{"formula": "Ni(iPr-amd)2 adsorbed on Ni/Si-terminated NiSi(111) precovered with 0.6 iPr-amd per nm²", "case": "1.54 nm² cell, iPr-amd: N,N'-diisopropylacetamidinate", "xc": "RPBE//rev-vdW-DF2", "remark": "the same calculation in rev-vdW-DF2 missed its lab check on clean surfaces; the surface itself rearranges; it binds differently on the clean surface", "change in adsorbate binding energy from the clean surface (positive = weakened, negative = strengthened) [eV]": 1.81}
{"formula": "adsorbed hydrogen atom on a molybdenum (110) surface already bearing 2.3 acetylacetonate groups per square nanometer", "case": "1.75 nm² cell, acac: acetylacetonate", "xc": "optB88-vdW//rev-vdW-DF2", "remark": "the same calculation in rev-vdW-DF2 missed its lab check on clean surfaces; the layer has a lower arrangement that the search missed; the clean surface's cell may differ in width", "change in adsorbate binding energy from the clean surface (positive = weakened, negative = strengthened) [eV]": 0.16}
{"formula": "adsorbed Co(CH2CHCH2)(CO)3 on CoSi(100) (mixed Co/Si termination, I precoverage 5.1 nm⁻²)", "case": "A = 1.56 nm²", "xc": "optB88-vdW//rev-vdW-DF2", "remark": "the same calculation in rev-vdW-DF2 missed its lab check on clean surfaces; an adsorbed state may be short-lived; it binds differently on the clean surface", "change in adsorbate binding energy from the clean surface (positive = weakened, negative = strengthened) [eV]": 1.41}
{"formula": "Al(CH3)3 adsorbed on Al-terminated γ-TiAl(110) precovered with 3.7 CH3CH(CH3)O per nm²", "case": "A = 1.37 nm²", "xc": "r2SCAN+rVV10//rev-vdW-DF2", "remark": "the same calculation in rev-vdW-DF2 missed its lab check on clean surfaces; an adsorbed state may be short-lived; it may split as it lands; the search may have missed a lower arrangement of the layer; the slab's lower magnetic state isn't used; it binds differently on the clean surface", "change in adsorbate binding energy from the clean surface (positive = weakened, negative = strengthened) [eV]": 0.79}
{"formula": "Ir(EtCp)(CO)2 adsorbed on Ir(111) precovered with 5.6 CO per nm²", "case": "A = 1.61 nm²", "xc": "r2SCAN+rVV10//rev-vdW-DF2", "remark": "the same calculation in rev-vdW-DF2 missed its lab check on clean surfaces; an adsorbate's ring lies on the surface, and has nearly left its metal; it binds differently on the clean surface", "change in adsorbate binding energy from the clean surface (positive = weakened, negative = strengthened) [eV]": 0.99}
{"formula": "CH3O adsorbate on Rh(111) with a preadsorbed Me-amd density of 2.5 nm⁻²", "case": "1.57 nm² cell, Me-amd: N,N'-dimethylacetamidinate", "xc": "rev-vdW-DF2", "remark": "this method missed its lab check on clean surfaces; the clean surface's cell may differ in width", "change in adsorbate binding energy from the clean surface (positive = weakened, negative = strengthened) [eV]": 0.09}
{"formula": "SiH3N(CH3)2 on Si-terminated CoSi2(111) with 9.0 Cl atoms per nm² preadsorbed", "case": "A = 1.12 nm²", "xc": "optB88-vdW//rev-vdW-DF2", "remark": "the same calculation in rev-vdW-DF2 missed its lab check on clean surfaces; the surface itself rearranges; may include a further rebuilding of the surface; it binds differently on the clean surface", "change in adsorbate binding energy from the clean surface (positive = weakened, negative = strengthened) [eV]": 0.49}
{"formula": "C2H5 adsorbed on Ru(0001) precovered with 1.3 dmpd per nm²", "case": "1.59 nm² cell, dmpd: 2,4-dimethylpentadienyl", "xc": "optB88-vdW//rev-vdW-DF2", "remark": "the same calculation in rev-vdW-DF2 missed its lab check on clean surfaces; the clean surface's cell may differ in width", "change in adsorbate binding energy from the clean surface (positive = weakened, negative = strengthened) [eV]": 0.15}
{"formula": "CH3 adsorbate on Al/Sc-terminated Al3Sc(111) with a preadsorbed Me-amd density of 2.5 nm⁻²", "case": "2.03 nm² cell, Me-amd: N,N'-dimethylacetamidinate", "xc": "rev-vdW-DF2", "remark": "this method missed its lab check on clean surfaces; the clean surface's cell may differ in width", "change in adsorbate binding energy from the clean surface (positive = weakened, negative = strengthened) [eV]": 0.18}
{"formula": "Al(C2H5)3 adsorbed on Al-terminated RuAl(100) with 3.1 Cp groups per nm² adsorbed beforehand", "case": "A = 1.61 nm²", "xc": "optB88-vdW//rev-vdW-DF2", "remark": "the same calculation in rev-vdW-DF2 missed its lab check on clean surfaces; the clean surface's cell may differ in width; it binds differently on the clean surface", "change in adsorbate binding energy from the clean surface (positive = weakened, negative = strengthened) [eV]": 0.60}
{"formula": "Si2H6 on Si-terminated Mo3Si(110) with 5.9 I atoms per nm² preadsorbed", "case": "A = 1.35 nm²", "xc": "rev-vdW-DF2", "remark": "this method missed its lab check on clean surfaces; it may split as it lands; an adsorbate has partly split; it binds differently on the clean surface", "change in adsorbate binding energy from the clean surface (positive = weakened, negative = strengthened) [eV]": 1.45}
{"formula": "TiCpCl3 adsorbed on Si-terminated C54-TiSi2(111) precovered with 8.8 Si per nm²", "case": "A = 1.82 nm²", "xc": "RPBE//rev-vdW-DF2", "remark": "the same calculation in rev-vdW-DF2 missed its lab check on clean surfaces; the search may have missed a lower arrangement of the layer; the clean surface's cell may differ in width", "change in adsorbate binding energy from the clean surface (positive = weakened, negative = strengthened) [eV]": -0.07}
{"formula": "adsorbed Mo(CO)6 on the Si-terminated tetragonal-phase MoSi2(112) slab with a preadsorbed N(CH3)2 coverage of 3.6 nm⁻²", "case": "A = 1.65 nm²", "xc": "rev-vdW-DF2", "remark": "this method missed its lab check on clean surfaces; an adsorbed state may be short-lived; it binds differently on the clean surface", "change in adsorbate binding energy from the clean surface (positive = weakened, negative = strengthened) [eV]": 0.13}
{"formula": "Si2H6 adsorbed on the CH3O-precovered Si-terminated TaSi2(10-12) surface (7.9 CH3O/nm²)", "case": "A = 1.53 nm²", "xc": "rev-vdW-DF2", "remark": "this method missed its lab check on clean surfaces; the surface itself rearranges; the layer rearranges into a lower form than its reference; an adsorbed state may be short-lived; it may split as it lands; an adsorbate has partly split; the layer has a lower arrangement that the search missed; the search may have missed a lower arrangement of the layer; may include a further rebuilding of the surface; it binds differently on the clean surface", "change in adsorbate binding energy from the clean surface (positive = weakened, negative = strengthened) [eV]": 1.11}
{"formula": "SiH2I2 adsorbed on Si-terminated IrSi(011) (axes b < a < c) precovered with 4.4 PF3 per nm²", "case": "A = 1.57 nm²", "xc": "rev-vdW-DF2", "remark": "this method missed its lab check on clean surfaces; an adsorbed state may be short-lived; it may split as it lands; it binds differently on the clean surface", "change in adsorbate binding energy from the clean surface (positive = weakened, negative = strengthened) [eV]": 0.39}